Calculated properties

* amorphous In-Ga-Zn oxide (In:Ga:Zn = 3:1:1), In atom (bonded to 6 O; 3.24 Å from the defect) at an O vacancy holding one H (charge -1; as H on metal; the missing O was bonded to 2 In and 2 Zn; nearest metals Zn at 1.7 Å, In at 1.9 Å, Zn at 2.2 Å, In at 2.4 Å and Zn at 3.3 Å): r²SCAN (remark: not checked against measurements; a learned potential made the glass; it may ionize in a larger cell; metals trap two of the electrons, and in HSE06 such forms are almost never as stable as charge +1; without the cell's charged background, about 0.2 eV higher per unit of positive charge; with the core hole its sign may differ) initial-state In 1s binding-energy shift (relative to its element's mean in the defect-free film) 0.07 eV, initial-state In 1s binding-energy shift (relative to the same atom without the defect) -0.01 eV